magnesium aluminate spinel, Be_{Mg}; r²SCAN with HSE06 band edges + a polaron self-interaction correction; E_ZPL (electron capture, initial charge +1) 6.02 eV; relaxation energy for electron capture in charge state +1 1.75 eV; avg. phonon energy (e⁻ capture at q = +1) 69 meV; lower limit on the Huang–Rhys factor for electron capture by a center of charge +1 25.3; classical energy barrier to non-radiative electron capture by the defect in charge state +1 2.61 eV; PL band width W(300 K) for electron capture by the +1 state 0.88 eV
Al₃As₄In in P-43m, Sr_{In}, atomically ordered alloy; HSE06 (remark: not checked against measurements); E_ZPL (electron capture, initial charge 0) 1.66 eV; relaxation energy for electron capture in charge state 0 0.22 eV; avg. phonon energy (e⁻ capture at q = 0) 27 meV; classical energy barrier to non-radiative electron capture by the defect in charge state 0 2.43 eV; free-to-bound emission peak (radiative electron capture, initial q = 0) 1.45 eV; PL band width W(300 K) for electron capture by the 0 state 0.26 eV
Al4Sb3As in P-43m, Fe on Al's site, an ordered alloy; r²SCAN+rVV10 with HSE06 band edges (remark: this method missed its lab check on levels); ZPL energy for hole capture by the -1 charge state 0.82 eV; reorganization energy for hole capture by the q = -1 defect 0.06 eV; emission FWHM at 300 K for hole capture in charge state -1 0.13 eV
MgSe₄Zn₃ in P-43m, P_{Zn}, atomically ordered alloy; r²SCAN with HSE06 band edges; ZPL energy for hole capture by the 0 charge state 1.61 eV; reorganization energy for hole capture by the q = 0 defect 0.92 eV; average phonon energy ⟨ħω⟩ for hole trapping at a defect of charge 0 18 meV; lower limit of the Huang-Rhys parameter for hole capture at q = 0 50.8; classical barrier for nonradiative hole capture in charge state 0 0.13 eV; emission FWHM at 300 K for hole capture in charge state 0 0.52 eV
MgZnSe2 in P-4m2, Ru on Zn's site, an ordered alloy; HSE06; ZPL energy for hole capture by the -1 charge state 2.28 eV; reorganization energy for hole capture by the q = -1 defect 0.23 eV; average phonon energy ⟨ħω⟩ for hole trapping at a defect of charge -1 35 meV; lower limit of the Huang-Rhys parameter for hole capture at q = -1 6.5; classical barrier for nonradiative hole capture in charge state -1 4.63 eV; emission maximum assuming radiative hole capture by a center of charge -1 2.05 eV
HZO in P2₁, Ag_{Zr}, atomically ordered alloy; r²SCAN with HSE06 band edges; ZPL energy for hole capture by the -3 charge state 2.94 eV; reorganization energy for hole capture by the q = -3 defect 0.88 eV; average phonon energy ⟨ħω⟩ for hole trapping at a defect of charge -3 56 meV; lower limit of the Huang-Rhys parameter for hole capture at q = -3 15.7; classical barrier for nonradiative hole capture in charge state -3 1.20 eV; emission FWHM at 300 K for hole capture in charge state -3 0.59 eV
YAG (Y3Al5O12) in Ia-3d, vanadium (V, which isn't a vacancy) on Y's site; HSE06 (remark: this method missed its lab check on levels); ZPL energy for hole capture by the -1 charge state 4.41 eV; reorganization energy for hole capture by the q = -1 defect 1.21 eV; average phonon energy ⟨ħω⟩ for hole trapping at a defect of charge -1 68 meV; lower limit of the Huang-Rhys parameter for hole capture at q = -1 17.8; classical barrier for nonradiative hole capture in charge state -1 2.13 eV; emission maximum assuming radiative hole capture by a center of charge -1 3.21 eV
Ge₄S₃Se in P-1, Zr_{Ge}, chemically ordered alloy, 2i lattice site, coordination shell of 2 S and 1 Se with mean radius 2.48 Å; HSE06; E_ZPL (electron capture, initial charge +2) 1.01 eV; relaxation energy for electron capture in charge state +2 0.23 eV; avg. phonon energy (e⁻ capture at q = +2) 25 meV; lower limit on the Huang–Rhys factor for electron capture by a center of charge +2 9.0; classical energy barrier to non-radiative electron capture by the defect in charge state +2 0.68 eV; free-to-bound emission peak (radiative electron capture, initial q = +2) 0.79 eV